| formula | symmetry | case | method | remark | result |
|---|---|---|---|---|---|
| LiMgInO3 | Imm2 | (010) surface, 8.6 Å film | HSE06 | - | calculated bandgap 3.75 eV |
| Hf₂CrIn | P4/mmm | neutral V_{Cr} center, 32-atom cell | r2SCAN | - | average nearest-neighbor outward relaxation at the defect site -0.039 Å; maximum atomic displacement in the host lattice 0.039 Å |
| ScIrBi | F4̄3m | neutral Sc_{Ir} center, 24-atom cell, from the pure elements | r2SCAN | - | formation enthalpy 2.28 eV |
| ZrPtGa | P63/mmc | neutral Zr-on-Pt antisite, 36-atom cell, from the pure elements | r2SCAN | doubtful | formation enthalpy 2.34 eV |
| Ti₂IrRh₅ | I4/mmm | - | optPBE-vdW | - | average DOS within approximately ±0.4 eV of the Fermi level 0.910 states/eV per atom; alloy formation enthalpy from the Pm3̄m parent compounds TiIr₃ and TiRh₃ -3.407 meV/atom |
| Al₂CO | P4̄m2 | N_{C} center, 1 in 8 | N12 | - | calculated largest gap near EF 0.739 eV; calculated HOMO-LUMO energy gap ΔEHL 0.000 eV |
| GaAl₄As₂Sb₃ | I4̄m2 | (100) surface, 6.3 Å film | LDA | doubtful: it includes the strain energy of another functional's geometry | surface energy 0.77 J m-2 |
| VPd₁₂Ag₃ | P4/mmm | neutral v_{Pd} center (site 2 of 5), 32-atom cell | r2SCAN+D3(BJ)-ATM | - | average DOS within approximately ±0.4 eV of the Fermi level 0.909 states/eV per atom |
| LaAuS₂ | Pbcm | Zr_{La} center, 1 in 8 | PBEsol | - | substitutional energy 2.61 eV |
| Ca2RhIn8 | P4/mmm | neutral In vacancy (site 1 of 3), 33-atom cell, from the pure elements | PET-OMat-S (machine-learned potential) | - | formation enthalpy 0.70 eV |
| AgIrAu₁₀ | P1̄ | - | r2SCAN | - | average DOS within approximately ±0.4 eV of the Fermi level 0.355 states/eV per atom; Voigt–Reuss–Hill shear modulus 26.95 GPa; E_Hill 76.50 GPa; maximum zone-centre phonon frequency ω_max of the modelled cell 162.3 cm-1; alloy formation enthalpy from the C2/m parent compounds IrAu₅ and AgAu₅ 14.38 meV/atom; polycrystalline Poisson's ratio ν (Hill average) 0.419 |
| PdCo₇Si₂Ge₂ | Pm | neutral V_{Co} center (site 7 of 7), 24-atom cell, from the pure elements | r2SCAN | - | formation enthalpy 1.26 eV |
| HfZrVTe₂Se₄ | P1 | - | r2SCAN+D3(BJ)-ATM | - | average DOS within approximately ±0.4 eV of the Fermi level 0.406 states/eV per atom; spin polarisation of the electronic states near the Fermi level 59.99 %; highest spin moment of any atom 1.644 Bohr magnetons |
| ZrRuCo₄ | F4̄3m | - | PET-OMat-S (machine-learned potential) | - | V/N 13.0 Å³/atom |
| Ti3InO | Cmcm | neutral O vacancy, 30-atom cell, from the pure elements | optB88-vdW | doubtful: it includes the strain energy of another functional's geometry | formation enthalpy 6.54 eV |
| ZrCuGa | F4̄3m | Hf_{Zr} center, 1 in 8 | r2SCAN | - | substitutional energy 0.25 eV |
| double perovskite Sr₂AlNbO₆ | - | Ir_{Al} center, 1 in 4 | HSE06 | - | calculated largest gap near EF 3.223 eV; calculated HOMO-LUMO energy gap ΔEHL 3.223 eV |
| Ba₂N₂F | C2/c | (010) surface, 6.2 Å film | r2SCAN+SOC | - | electron work function 1.51 eV |
| Cu₃V₂O₈ | P2₁/c | Mn_{Cu} center (site 1 of 2), 1 in 6 | PBEsol+DMFT | not the ground state | largest persistent d-electron local moment in the paramagnet 4.581 Bohr magnetons; largest instantaneous d-shell magnetic moment 4.627 Bohr magnetons |
| TiPdGe | P6₃mc | - | v2-sregTM | - | average DOS within approximately ±0.2 eV of the Fermi level 0.385 states/eV per atom |
| PdZrSb2 | - | (100) film, about 8 Å thick (on the ordered crystal's own axes), with As for the outermost Sb | PBEsol | doubtful | average DOS within approximately ±0.2 eV of the Fermi level 0.733 states/eV per atom |
| Ag₃Te₂ | P4̄2₁m | (001) surface, 15.4 Å film | HSE06 | doubtful: it includes the strain energy of another functional's geometry | surface energy 0.21 J m-2 |
| GaAlS₃ | Cmc2₁ | 2D sheet, 1 layer | TASK | - | electron effective mass 0.32 mₑ |
| orthorhombic perovskite CaTiO₃ | - | As_{O} center (5-fold site), 1 in 24 | PBEsol | - | total spin magnetic moment of the cell 1 Bohr magnetons; highest spin moment of any atom 0.344 Bohr magnetons |